SrZnC2N4 [P21/m, No. 11] by vdW-DF → theoretical widest gap near the Fermi level 3.288 eV, theoretical gap between filled and empty levels 3.288 eV
indium gallium zinc oxide [R3m, No. 160], Fe-on-In substitution, 1-in-4 replacement by PBEsol → net spin moment of the cell 5 μB, largest spin moment on one atom 3.957 μB
intermetallic ZrPdIn2 [Cmcm, No. 63], (010) surface, film 10.4 angstroms in thickness by PBEsol → surface energy 1.21 J/m2
α-sodium monouranate, (100) surface, film 11.4 angstroms in thickness by HSE06 → theoretical band gap 3.59 eV